Computed values

gaseous MoCp(CO)3, name: tricarbonyl(cyclopentadienyl)molybdenum by G0W0@ωB97X-D3(BJ)//ωB97X-D3(BJ) (remark: not checked against measurements) => vertical ionization energy from occupied level 19 (counted from the HOMO, degenerate levels as one) 18.6 eV, vertical ionization energy from occupied level 20 (counted from the HOMO, degenerate levels as one) 23.1 eV, vertical ionization energy from occupied level 21 (counted from the HOMO, degenerate levels as one) 27.5 eV, vertical ionization energy from occupied level 22 (counted from the HOMO, degenerate levels as one) 33.9 eV
gaseous RhOCl2, name: dichlorooxorhodium by G0W0@ωB97X-D3(BJ)//ωB97X-D3(BJ) (remark: not checked against measurements) => vertical ionization energy from occupied level 19 (counted from the HOMO, degenerate levels as one) 31.1 eV
gaseous MoCl5(NiPr2), name: pentachloro(diisopropylamido)molybdenum by G0W0@ωB97X-D3(BJ)//ωB97X-D3(BJ) (remark: not checked against measurements; spin-contaminated) => vertical ionization energy from occupied level 19 (counted from the HOMO, degenerate levels as one) 14.0 eV, vertical ionization energy from occupied level 20 (counted from the HOMO, degenerate levels as one) 14.3 eV, vertical ionization energy from occupied level 21 (counted from the HOMO, degenerate levels as one) 14.5 eV, vertical ionization energy from occupied level 22 (counted from the HOMO, degenerate levels as one) 14.7 eV, vertical ionization energy from occupied level 23 (counted from the HOMO, degenerate levels as one) 15.3 eV, vertical ionization energy from occupied level 24 (counted from the HOMO, degenerate levels as one) 15.6 eV
gaseous WOCl4(thf), name: tetrachlorooxo(tetrahydrofuran)tungsten by G0W0@ωB97X-D3(BJ)//ωB97X-D3(BJ) (remark: not checked against measurements) => vertical ionization energy from occupied level 19 (counted from the HOMO, degenerate levels as one) 18.0 eV, vertical ionization energy from occupied level 20 (counted from the HOMO, degenerate levels as one) 18.0 eV, vertical ionization energy from occupied level 21 (counted from the HOMO, degenerate levels as one) 20.6 eV, vertical ionization energy from occupied level 22 (counted from the HOMO, degenerate levels as one) 20.6 eV, vertical ionization energy from occupied level 23 (counted from the HOMO, degenerate levels as one) 24.6 eV, vertical ionization energy from occupied level 24 (counted from the HOMO, degenerate levels as one) 24.6 eV
gaseous RuCl2(CO), name: carbonyldichlororuthenium by G0W0@ωB97X-D3(BJ)//ωB97X-D3(BJ) (remark: not checked against measurements) => vertical ionization energy from occupied level 19 (counted from the HOMO, degenerate levels as one) 35.8 eV
gaseous CoF2(OH), name: difluoro(hydroxo)cobalt by G0W0@ωB97X-D3(BJ)//ωB97X-D3(BJ) (remark: not checked against measurements) => vertical ionization energy from occupied level 19 (counted from the HOMO, degenerate levels as one) 19.3 eV, vertical ionization energy from occupied level 20 (counted from the HOMO, degenerate levels as one) 31.2 eV, vertical ionization energy from occupied level 21 (counted from the HOMO, degenerate levels as one) 32.1 eV, vertical ionization energy from occupied level 22 (counted from the HOMO, degenerate levels as one) 35.5 eV, vertical ionization energy from occupied level 23 (counted from the HOMO, degenerate levels as one) 36.3 eV
gaseous HfCl3(NEtMe), name: trichloro(ethylmethylamido)hafnium by G0W0@ωB97X-D3(BJ)//ωB97X-D3(BJ) (remark: not checked against measurements) => vertical ionization energy from occupied level 19 (counted from the HOMO, degenerate levels as one) 24.5 eV, vertical ionization energy from occupied level 20 (counted from the HOMO, degenerate levels as one) 28.0 eV
gaseous TaCl4(NHtBu), name: (tert-butylamido)tetrachlorotantalum by G0W0@ωB97X-D3(BJ)//ωB97X-D3(BJ) (remark: not checked against measurements) => vertical ionization energy from occupied level 19 (counted from the HOMO, degenerate levels as one) 16.9 eV, vertical ionization energy from occupied level 20 (counted from the HOMO, degenerate levels as one) 19.3 eV, vertical ionization energy from occupied level 21 (counted from the HOMO, degenerate levels as one) 23.0 eV, vertical ionization energy from occupied level 22 (counted from the HOMO, degenerate levels as one) 24.3 eV, vertical ionization energy from occupied level 23 (counted from the HOMO, degenerate levels as one) 24.4 eV, vertical ionization energy from occupied level 24 (counted from the HOMO, degenerate levels as one) 24.8 eV
gaseous Mo(dmae), name: (2-dimethylaminoethoxo)molybdenum by G0W0@ωB97X-D3(BJ)//ωB97X-D3(BJ) (remark: not checked against measurements) => vertical ionization energy from occupied level 19 (counted from the HOMO, degenerate levels as one) 19.5 eV, vertical ionization energy from occupied level 20 (counted from the HOMO, degenerate levels as one) 21.2 eV, vertical ionization energy from occupied level 21 (counted from the HOMO, degenerate levels as one) 23.6 eV, vertical ionization energy from occupied level 22 (counted from the HOMO, degenerate levels as one) 23.9 eV, vertical ionization energy from occupied level 23 (counted from the HOMO, degenerate levels as one) 28.9 eV, vertical ionization energy from occupied level 24 (counted from the HOMO, degenerate levels as one) 29.6 eV
gaseous NiCpH, name: (cyclopentadienyl)hydridonickel by G0W0@ωB97X-D3(BJ)//ωB97X-D3(BJ) (remark: not checked against measurements) => vertical ionization energy from occupied level 19 (counted from the HOMO, degenerate levels as one) 14.2 eV, vertical ionization energy from occupied level 20 (counted from the HOMO, degenerate levels as one) 14.3 eV, vertical ionization energy from occupied level 21 (counted from the HOMO, degenerate levels as one) 18.0 eV, vertical ionization energy from occupied level 22 (counted from the HOMO, degenerate levels as one) 18.4 eV, vertical ionization energy from occupied level 23 (counted from the HOMO, degenerate levels as one) 23.0 eV, vertical ionization energy from occupied level 24 (counted from the HOMO, degenerate levels as one) 27.6 eV
gaseous Zn(NEt2), name: (diethylamido)zinc by G0W0@ωB97X-D3(BJ)//ωB97X-D3(BJ) (remark: not checked against measurements) => vertical ionization energy from occupied level 19 (counted from the HOMO, degenerate levels as one) 22.8 eV, vertical ionization energy from occupied level 20 (counted from the HOMO, degenerate levels as one) 24.3 eV, vertical ionization energy from occupied level 21 (counted from the HOMO, degenerate levels as one) 27.0 eV
gaseous GaCl2(NMe3), name: dichloro(trimethylamine)gallium by G0W0@ωB97X-D3(BJ)//ωB97X-D3(BJ) (remark: not checked against measurements) => vertical ionization energy from occupied level 19 (counted from the HOMO, degenerate levels as one) 23.9 eV, vertical ionization energy from occupied level 20 (counted from the HOMO, degenerate levels as one) 23.9 eV, vertical ionization energy from occupied level 21 (counted from the HOMO, degenerate levels as one) 24.0 eV, vertical ionization energy from occupied level 22 (counted from the HOMO, degenerate levels as one) 24.0 eV, vertical ionization energy from occupied level 23 (counted from the HOMO, degenerate levels as one) 24.2 eV, vertical ionization energy from occupied level 24 (counted from the HOMO, degenerate levels as one) 26.2 eV
gaseous Fe(C4H6)(CO)3, name: (butadiene)tricarbonyliron by G0W0@ωB97X-D3(BJ)//ωB97X-D3(BJ) (remark: not checked against measurements) => vertical ionization energy from occupied level 19 (counted from the HOMO, degenerate levels as one) 19.2 eV, vertical ionization energy from occupied level 20 (counted from the HOMO, degenerate levels as one) 20.9 eV, vertical ionization energy from occupied level 21 (counted from the HOMO, degenerate levels as one) 23.0 eV, vertical ionization energy from occupied level 22 (counted from the HOMO, degenerate levels as one) 26.1 eV, vertical ionization energy from occupied level 23 (counted from the HOMO, degenerate levels as one) 34.6 eV
gaseous Ir(hfac)(cod), name: (1,5-cyclooctadiene)(hexafluoroacetylacetonato)iridium by G0W0@ωB97X-D3(BJ)//ωB97X-D3(BJ) (remark: not checked against measurements) => vertical ionization energy from occupied level 19 (counted from the HOMO, degenerate levels as one) 15.5 eV, vertical ionization energy from occupied level 20 (counted from the HOMO, degenerate levels as one) 15.8 eV, vertical ionization energy from occupied level 21 (counted from the HOMO, degenerate levels as one) 15.9 eV, vertical ionization energy from occupied level 22 (counted from the HOMO, degenerate levels as one) 15.9 eV, vertical ionization energy from occupied level 23 (counted from the HOMO, degenerate levels as one) 16.7 eV, vertical ionization energy from occupied level 24 (counted from the HOMO, degenerate levels as one) 16.8 eV
gaseous Ta(CH2Ph)Cl4, name: (benzyl)tetrachlorotantalum by G0W0@ωB97X-D3(BJ)//ωB97X-D3(BJ) (remark: not checked against measurements) => vertical ionization energy from occupied level 19 (counted from the HOMO, degenerate levels as one) 15.0 eV, vertical ionization energy from occupied level 20 (counted from the HOMO, degenerate levels as one) 16.1 eV, vertical ionization energy from occupied level 21 (counted from the HOMO, degenerate levels as one) 17.5 eV, vertical ionization energy from occupied level 22 (counted from the HOMO, degenerate levels as one) 19.5 eV, vertical ionization energy from occupied level 23 (counted from the HOMO, degenerate levels as one) 20.2 eV, vertical ionization energy from occupied level 24 (counted from the HOMO, degenerate levels as one) 22.0 eV
gaseous GeMe2(CF3), name: dimethyl(trifluoromethyl)germanium by G0W0@ωB97X-D3(BJ)//ωB97X-D3(BJ) (remark: not checked against measurements) => vertical ionization energy from occupied level 19 (counted from the HOMO, degenerate levels as one) 16.4 eV, vertical ionization energy from occupied level 20 (counted from the HOMO, degenerate levels as one) 19.3 eV, vertical ionization energy from occupied level 21 (counted from the HOMO, degenerate levels as one) 19.5 eV, vertical ionization energy from occupied level 22 (counted from the HOMO, degenerate levels as one) 22.6 eV, vertical ionization energy from occupied level 23 (counted from the HOMO, degenerate levels as one) 22.8 eV, vertical ionization energy from occupied level 24 (counted from the HOMO, degenerate levels as one) 23.4 eV
gaseous Cu(OMe)2, name: dimethoxocopper by G0W0@ωB97X-D3(BJ)//ωB97X-D3(BJ) (remark: not checked against measurements) => vertical ionization energy from occupied level 19 (counted from the HOMO, degenerate levels as one) 15.3 eV, vertical ionization energy from occupied level 20 (counted from the HOMO, degenerate levels as one) 15.5 eV, vertical ionization energy from occupied level 21 (counted from the HOMO, degenerate levels as one) 15.6 eV, vertical ionization energy from occupied level 22 (counted from the HOMO, degenerate levels as one) 16.3 eV, vertical ionization energy from occupied level 23 (counted from the HOMO, degenerate levels as one) 21.9 eV, vertical ionization energy from occupied level 24 (counted from the HOMO, degenerate levels as one) 30.0 eV
gaseous PtF4, name: platinum tetrafluoride by G0W0@ωB97X-D3(BJ)//ωB97X-D3(BJ) (remark: not checked against measurements) => vertical ionization energy from occupied level 19 (counted from the HOMO, degenerate levels as one) 19.6 eV, vertical ionization energy from occupied level 20 (counted from the HOMO, degenerate levels as one) 19.9 eV, vertical ionization energy from occupied level 21 (counted from the HOMO, degenerate levels as one) 20.3 eV, vertical ionization energy from occupied level 22 (counted from the HOMO, degenerate levels as one) 36.3 eV, vertical ionization energy from occupied level 23 (counted from the HOMO, degenerate levels as one) 37.0 eV, vertical ionization energy from occupied level 24 (counted from the HOMO, degenerate levels as one) 37.8 eV
gaseous Si(nPr)Cl2, name: dichloro(propyl)silicon by G0W0@ωB97X-D3(BJ)//ωB97X-D3(BJ) (remark: not checked against measurements) => vertical ionization energy from occupied level 19 (counted from the HOMO, degenerate levels as one) 22.5 eV, vertical ionization energy from occupied level 20 (counted from the HOMO, degenerate levels as one) 25.0 eV, vertical ionization energy from occupied level 21 (counted from the HOMO, degenerate levels as one) 25.2 eV, vertical ionization energy from occupied level 22 (counted from the HOMO, degenerate levels as one) 25.8 eV
gaseous MoCl3(OMe), name: trichloro(methoxo)molybdenum by G0W0@ωB97X-D3(BJ)//ωB97X-D3(BJ) (remark: not checked against measurements) => vertical ionization energy from occupied level 19 (counted from the HOMO, degenerate levels as one) 23.1 eV, vertical ionization energy from occupied level 20 (counted from the HOMO, degenerate levels as one) 24.7 eV, vertical ionization energy from occupied level 21 (counted from the HOMO, degenerate levels as one) 31.4 eV
gaseous Ir(hfac)(CO)2, name: dicarbonyl(hexafluoroacetylacetonato)iridium by G0W0@ωB97X-D3(BJ)//ωB97X-D3(BJ) (remark: not checked against measurements) => vertical ionization energy from occupied level 19 (counted from the HOMO, degenerate levels as one) 17.1 eV, vertical ionization energy from occupied level 20 (counted from the HOMO, degenerate levels as one) 17.2 eV, vertical ionization energy from occupied level 21 (counted from the HOMO, degenerate levels as one) 17.3 eV, vertical ionization energy from occupied level 22 (counted from the HOMO, degenerate levels as one) 18.2 eV, vertical ionization energy from occupied level 23 (counted from the HOMO, degenerate levels as one) 18.9 eV, vertical ionization energy from occupied level 24 (counted from the HOMO, degenerate levels as one) 19.0 eV
gaseous SiMe2(nBu), name: butyldimethylsilicon by G0W0@ωB97X-D3(BJ)//ωB97X-D3(BJ) (remark: not checked against measurements) => vertical ionization energy from occupied level 19 (counted from the HOMO, degenerate levels as one) 22.5 eV, vertical ionization energy from occupied level 20 (counted from the HOMO, degenerate levels as one) 23.3 eV, vertical ionization energy from occupied level 21 (counted from the HOMO, degenerate levels as one) 25.2 eV